CaRhTeO6 (P312) by r2SCAN meta-GGA -> DOS effective mass md* of the conduction band 7.9 m₀, electron effective density of states (Nc) at 300 K 5.6e+20 cm^-3, separation between the lowest conduction band and the next one of the same spin 2.29 eV, spin splitting between the conduction band edges 2.12 eV, effective mass of holes 2.5 m₀, mdh* 1.6 m₀